orthorhombic Ba₂Y₂Ag₂S₄TeSe (Amm2)
functional: r2SCAN+D3(BJ)-ATM
remark: doubtful: it includes the strain energy of another functional's geometry
mixing enthalpy with respect to Cmcm BaYAgS₂Se and Cmcm BaYAgS₂Te: 6.512 meV/atom